formula, symmetry, method, remark, Fermi-surface average of vF [10⁵ m/s]
ordered Hf0.5Ti0.5Ru, Fm-3m, rSCAN, doubtful, 5.168